First-principles data

TiMo$_{3}$Se$_{3}$Te$_{5}$ (space group P1, triclinic) / SOGGA11 / density of states within about 0.4 eV of the Fermi level: 0.473 states/eV per atom